First-principles data

* clean GaAs(110), reaction AsH3(g) → AsH2* + H* (dissociative adsorption; AsH2 goes to the In atom and H to the As atom) at two bonded surface atoms (bare In and bare As), 1.35 nm² cell: transition-state theory on HSE06-D3(BJ)//r2SCAN+rVV10 (remark: r2SCAN+rVV10 missed its lab check on barriers) log10 of the gas-surface reaction rate in s⁻¹ per free site at a reactant gas pressure of 1 Torr and 400 °C -1.5, log10 of the gas-surface reaction rate in s⁻¹ per free site at a reactant gas pressure of 1 Torr and 550 °C -0.7, log10 of the gas-surface reaction rate in s⁻¹ per free site at a reactant gas pressure of 1 Torr and 700 °C -0.1, log10 of the rate constant in s⁻¹ from the adsorbed state at 400 °C 3.1, log10 of the rate constant in s⁻¹ from the adsorbed state at 550 °C 4.8, log10 of the rate constant in s⁻¹ from the adsorbed state at 700 °C 6.0
* α-cristobalite SiO2(101) surface with 4.9 single silanol groups/nm², reaction O-H* + SiH3Me → O-SiH2Me* + H2 (first ligand exchange), computational cell spanning 1.63 nm^2: transition-state theory on HSE06-D3(BJ)//r2SCAN+rVV10 (remark: r2SCAN+rVV10 missed its lab check on barriers) log10 of the pseudo-first-order rate constant (s⁻¹) for reaction of a free site with the gas at 1 Torr and 100 °C -15.5, log10 of the pseudo-first-order rate constant (s⁻¹) for reaction of a free site with the gas at 1 Torr and 200 °C -11.9, log10 of the pseudo-first-order rate constant (s⁻¹) for reaction of a free site with the gas at 1 Torr and 300 °C -9.6, log10 of the pseudo-first-order rate constant (s⁻¹) for reaction of a free site with the gas at 1 Torr and 400 °C -7.9, log10 of the rate constant (s⁻¹) for reaction from the adsorbed state at 100 °C -10.0, log10 of the rate constant (s⁻¹) for reaction from the adsorbed state at 200 °C -5.6
* (111)-oriented germanium in which every top surface atom carries one Br atom, etch step Br2(g) → Br (on a further Br) + Br (on the site's neighbour Br and a further Br), with none of the surface's bonds parted (the first reaction of Br2 near the Ge-Ge back bond of (*Ge)3GeBr), lateral cell size: 1.25 nm²: transition-state theory on RPBE//r2SCAN+rVV10 (remark: r2SCAN+rVV10 missed its lab check on barriers; a lower path may exist; another bond may react more easily) log₁₀[r(1 Torr, 25 °C)/s⁻¹] for reaction from the gas phase (r per free site) -39.5, log₁₀[r(1 Torr, 250 °C)/s⁻¹] for reaction from the gas phase (r per free site) -21.7, log₁₀[r(1 Torr, 600 °C)/s⁻¹] for reaction from the gas phase (r per free site) -12.1
* (110)-oriented silicon in which every top surface atom carries one H atom, etch step H2O2(g) → H2O (near the surface, with no covalent bond to it) + O (on the site's own Si and its neighbour Si), with the surface's Si-Si (the named bond) parted (the first reaction of H2O2 near the Si-Si chain bond of (*Si)(*SiH)Si(OH)2; once the site has reacted with 1 H2O), lateral cell size: 1.25 nm²: transition-state theory on HSE06-D3(BJ)//r2SCAN+rVV10 (remark: r2SCAN+rVV10 missed its lab check on barriers; another bond may react more easily) log₁₀[r(1 Torr, 25 °C)/s⁻¹] for reaction from the gas phase (r per free site) -7.7, log₁₀[r(1 Torr, 250 °C)/s⁻¹] for reaction from the gas phase (r per free site) -3.7, log₁₀[r(1 Torr, 600 °C)/s⁻¹] for reaction from the gas phase (r per free site) -1.4, log10 of the rate constant in s⁻¹ for reaction from the adsorbed state at 25 °C -4.9, log10 of the rate constant in s⁻¹ for reaction from the adsorbed state at 250 °C 2.6, log10 of the rate constant in s⁻¹ for reaction from the adsorbed state at 600 °C 6.6
* NH2/NH-terminated β-Si3N4(10-10) (4.5 NH2/nm², 4.5 NH/nm²), etch step (*N)Si(OH)3 + H2O(g) → *NH + Si(OH)4(g) (H2O breaking the last Si-N back bond; once the site has reacted with 2 H2O; the site also has a dative bond to *NH2), lateral cell size: 1.32 nm²: transition-state theory on r2SCAN+rVV10 (remark: this method missed its lab check on barriers; a barrierless path may exist; a higher saddle may lie on the way; a lower path may exist) log₁₀[r(1 Torr, 250 °C)/s⁻¹] for reaction from the gas phase (r per free site) -1.8, log₁₀[r(1 Torr, 600 °C)/s⁻¹] for reaction from the gas phase (r per free site) -0.2, log10 of the rate constant in s⁻¹ for reaction from the adsorbed state at 25 °C -5.9, log10 of the rate constant in s⁻¹ for reaction from the adsorbed state at 250 °C 1.9, log10 of the rate constant in s⁻¹ for reaction from the adsorbed state at 600 °C 6.0
* β-ZrF4(-111), ligand transfer F* + SiCl2(CH3)2 → Cl* + SiFCl(CH3)2, which hands Cl to a top Zr atom (originally bonded to 6 F), 1.80 nm² cell: transition-state theory on HSE06-D3(BJ)//r2SCAN+rVV10 (remark: r2SCAN+rVV10 missed its lab check on barriers; the barrier may be largely the molecule's release from another site) log10 of the rate of passing over the activation barrier in s⁻¹ per available site, gas reactant at 1 Torr, 150 °C -5.1, log10 of the rate of passing over the activation barrier in s⁻¹ per available site, gas reactant at 1 Torr, 250 °C -4.1, log10 of the rate of passing over the activation barrier in s⁻¹ per available site, gas reactant at 1 Torr, 350 °C -3.4, log10 of the rate constant (s⁻¹) from the adsorbed state at 150 °C -0.6, log10 of the rate constant (s⁻¹) from the adsorbed state at 250 °C 1.8, log10 of the rate constant (s⁻¹) from the adsorbed state at 350 °C 3.4
* clean InAs(111)B-2×2, reaction SiH4(g) → SiH3* + H* (dissociative adsorption) at two atoms of one trimer (bare As and bare As), 1.92 nm² cell: transition-state theory on HSE06-D3(BJ)//r2SCAN+rVV10 (remark: r2SCAN+rVV10 missed its lab check on barriers) log10 of the gas-surface reaction rate in s⁻¹ per free site at a reactant gas pressure of 1 Torr and 400 °C -8.5, log10 of the gas-surface reaction rate in s⁻¹ per free site at a reactant gas pressure of 1 Torr and 550 °C -6.3, log10 of the gas-surface reaction rate in s⁻¹ per free site at a reactant gas pressure of 1 Torr and 700 °C -4.7, log10 of the rate constant in s⁻¹ from the adsorbed state at 400 °C -2.6, log10 of the rate constant in s⁻¹ from the adsorbed state at 550 °C 0.0, log10 of the rate constant in s⁻¹ from the adsorbed state at 700 °C 1.8
* hydroxylated (0001) surface of α-Al2O3 with a bridging OH density of 15.3 nm⁻², reaction O-H* + VCl4 → O-VCl3* + HCl (first ligand exchange), 1.37 nm² simulation cell: transition-state theory on RPBE//r2SCAN+rVV10 (remark: r2SCAN+rVV10 missed its lab check on barriers; other bonds change too) log10 of the gas-surface reaction rate in s⁻¹ per free site at a reactant gas pressure of 1 Torr and 400 °C -8.6, log10 of the rate constant in s⁻¹ from the adsorbed state at 100 °C -5.4, log10 of the rate constant in s⁻¹ from the adsorbed state at 200 °C -1.5, log10 of the rate constant in s⁻¹ from the adsorbed state at 300 °C 1.0, log10 of the rate constant in s⁻¹ from the adsorbed state at 400 °C 2.8
* 4H-SiC(0001) with every top-layer Si capped by one H, reaction Si-H* + ZnEt2 → Si-ZnEt* + C2H6 (ligand exchange on a hydrogen-ended surface), computational cell spanning 0.98 nm^2: transition-state theory on HSE06-D3(BJ)//r2SCAN+rVV10 (remark: not checked against measurements; on the hexagonally stacked one of this polytype's two terraces) log10 of the pseudo-first-order rate constant (s⁻¹) for reaction of a free site with the gas at 1 Torr and 100 °C -15.2, log10 of the pseudo-first-order rate constant (s⁻¹) for reaction of a free site with the gas at 1 Torr and 200 °C -11.6, log10 of the pseudo-first-order rate constant (s⁻¹) for reaction of a free site with the gas at 1 Torr and 300 °C -9.3, log10 of the pseudo-first-order rate constant (s⁻¹) for reaction of a free site with the gas at 1 Torr and 400 °C -7.7, log10 of the rate constant (s⁻¹) for reaction from the adsorbed state at 100 °C -10.3, log10 of the rate constant (s⁻¹) for reaction from the adsorbed state at 200 °C -5.4
* GaF3(01-12) at its fivefold site, ligand transfer F* + SiHCl(CH3)2 → H* + SiFCl(CH3)2, which hands H to a top Ga atom (originally bonded to 5 F), 2.01 nm² cell: transition-state theory on r2SCAN+rVV10 (remark: this method missed its lab check on barriers; a lower path may exist; the products lie above the transition state) log10 of the rate of passing over the activation barrier in s⁻¹ per available site, gas reactant at 1 Torr, 250 °C 2.5, log10 of the rate of passing over the activation barrier in s⁻¹ per available site, gas reactant at 1 Torr, 350 °C 2.0, log10 of the rate constant (s⁻¹) from the adsorbed state at 150 °C 2.0, log10 of the rate constant (s⁻¹) from the adsorbed state at 250 °C 3.9, log10 of the rate constant (s⁻¹) from the adsorbed state at 350 °C 5.2
* bare WO3(001) slab of the monoclinic polymorph, reaction WF6 → WF5* + F* (dissociative adsorption), 1.08 nm² simulation cell: transition-state theory on RPBE//r2SCAN+rVV10 (remark: r2SCAN+rVV10 missed its lab check on barriers) log10 of the gas-surface reaction rate in s⁻¹ per free site at a reactant gas pressure of 1 Torr and 100 °C -18.7, log10 of the gas-surface reaction rate in s⁻¹ per free site at a reactant gas pressure of 1 Torr and 200 °C -14.8, log10 of the gas-surface reaction rate in s⁻¹ per free site at a reactant gas pressure of 1 Torr and 300 °C -12.2, log10 of the gas-surface reaction rate in s⁻¹ per free site at a reactant gas pressure of 1 Torr and 400 °C -10.3
* bare GaP(110), reaction NH3(g) → NH2* + H* (dissociative adsorption; NH2 goes to the Ga atom and H to the P atom) at two bonded surface atoms (bare Ga and bare P), computational cell spanning 1.25 nm^2: transition-state theory on r2SCAN+rVV10 (remark: this method missed its lab check on barriers) log10 of the pseudo-first-order rate constant (s⁻¹) for reaction of a free site with the gas at 1 Torr and 400 °C -1.0, log10 of the pseudo-first-order rate constant (s⁻¹) for reaction of a free site with the gas at 1 Torr and 550 °C -0.4, log10 of the pseudo-first-order rate constant (s⁻¹) for reaction of a free site with the gas at 1 Torr and 700 °C 0.1, log10 of the rate constant (s⁻¹) for reaction from the adsorbed state at 400 °C -0.7, log10 of the rate constant (s⁻¹) for reaction from the adsorbed state at 550 °C 1.8, log10 of the rate constant (s⁻¹) for reaction from the adsorbed state at 700 °C 3.6